Compound & Space group & measured & Functional & Remark & Result \\
\hline
Gd2Mo2O7 & I41/a & Gd2Mo2O7 (pyrochlore, Fd-3m): Curie-Weiss temperature = 66.3 K & r2SCAN+U & - & T_ord (mean field) 223 K; Curie–Weiss temperature 14 K \\
Y6Ni2Ru & Immm & - & DFT (r2SCAN) & - & interband ε_2 at 3 eV 14; interband ε_2 at 5 eV 5.3 \\
K6AlBi3 & P21/m & - & r2SCAN+rVV10 & - & K 3p orbital occupancy per atom 6.0; DOS-weighted average of E − E_VBM over occupied K 3p states -15.19 eV; Al 3p orbital occupancy per atom 2.0; Bi 6s orbital occupancy per atom 1.7; DOS-weighted average of E − E_VBM over occupied Bi 6s states -9.98 eV; Bi 6p orbital occupancy per atom 4.4 \\
RbNa2Ag3As2 & R-3m & - & r2SCAN+rVV10 & - & Na quadrupolar coupling constant C_Q (absolute value) 0.489 MHz; Na NQR frequency ν_NQR (highest line) 0.245 MHz; V_zz(Ag) -17.3 ×10²¹ V/m²; quadrupole asymmetry parameter for silver 0.06; V_zz(As) 3.62 ×10²¹ V/m²; quadrupole asymmetry parameter for arsenic 0.00 \\
SiH2ClF & Cmc21 & - & r2SCAN+rVV10 & - & electron effective mass along the b axis 0.56 m_e; effective electron mass in the c direction 0.61 m_e; electron effective mass along [100] 0.89 m_e \\
Zr2GaGe3 & Amm2 & - & DFT (r2SCAN) & - & V_zz(Ga) -6.24 ×10²¹ V/m²; quadrupole asymmetry parameter for gallium 0.00; Ga quadrupolar coupling constant C_Q (absolute value) 25.8 MHz; Ga NQR frequency ν_NQR (highest line) 12.9 MHz \\
Hf3VFe4 & P4/mmm & - & DFT (r2SCAN) & - & magnetic moment 0.3 Bohr magnetons per atom \\
Rb3CeBi2S6 & C2/m & - & r2SCAN+rVV10 & - & electron density-of-states effective mass 1.2 m_e; effective conduction band density of states (300 K) 3.3e+19 cm^-3; energy offset of the next same-spin conduction band 0.17 eV; separation between the spin-up and spin-down conduction band minima 0.01 eV; m_h* (DOS) 21 m_e; valence band effective density of states N_v at 300 K 2.4e+21 cm^-3 \\
C10H8CaF4O6 & C2/c & - & r2SCAN+rVV10 & - & effective hole mass along a direction 5° from the a axis 30 m_e \\
TlCaAsCl6 & P312 & - & r2SCAN+rVV10 & - & V_zz(As) 0.042 ×10²¹ V/m²; quadrupole asymmetry parameter for arsenic 0.00; As quadrupolar coupling constant C_Q (absolute value) 0.318 MHz; As NQR frequency ν_NQR (highest line) 0.159 MHz; V_zz(Cl) 12.9 ×10²¹ V/m²; quadrupole asymmetry parameter for chlorine 0.36 \\
CaPd2O4 & I4_1/a & - & DFT (r2SCAN) & metallic, and in good metals electrons carry most of the heat & ratio of bulk to shear moduli (K/G) 3.08; longitudinal elastic wave velocity (v_l) 4.98 km s⁻¹; shear-wave speed c_s 2.37 km s⁻¹; mean sound velocity v_m 2.67 km s⁻¹; Debye temperature 346 K; glass limit of κ_lat 1.0 W/mK \\
Y3RuIn3Si2 & P-62m & - & DFT (r2SCAN) & - & reflectance at a wavelength of 450 nm 52 %; reflectance at a wavelength of 550 nm 45 %; reflectance at a wavelength of 633 nm 47 %; reflectance at a wavelength of 650 nm 47 % \\
LiBa3Pu2O9 & Cm & - & DFT (r2SCAN) & - & electron density-of-states effective mass 8.5 m_e; effective conduction band density of states (300 K) 6.2e+20 cm^-3; energy offset of the next same-spin conduction band 0.02 eV; separation between the spin-up and spin-down conduction band minima 0.35 eV; m_h* 12 m_e; m_h* (DOS) 7.6 m_e \\
thenardite (Na2SO4) & - & - & DFT (r2SCAN) & - & ratio of bulk to shear moduli (K/G) 1.93; longitudinal elastic wave velocity (v_l) 5.49 km s⁻¹; shear-wave speed c_s 3.04 km s⁻¹; mean sound velocity v_m 3.39 km s⁻¹; Debye temperature 435 K; glass limit of κ_lat 1.2 W/mK \\
TaV2Mn3 & P4/mmm & - & DFT (r2SCAN) & - & resistivity–mean free path product along the worst axis 91.4 ×10⁻¹⁶ Ω m² \\
CoInNbS3 & P2_1/m & - & DFT (r2SCAN) & - & plasma frequency 0.40 eV; rms band velocity at the Fermi level 1.18 ×10⁵ m/s; ρ_0λ product 404 ×10⁻¹⁶ Ω m²; lowest plasma frequency ω_p 0.27 eV; highest plasma frequency ω_p in any direction 0.50 eV; ρλ along the most favorable axis 266 ×10⁻¹⁶ Ω m² \\